First-principles data

At the HSE06 trap levels in a Markov noise model with charge-sheet steps level, threefold N beside Nb in HfO2, 2 nm on 1.17 nm of SiO2 with a dipole of +0.2 V shows a common logarithm of the RTN level in µV of 1.94.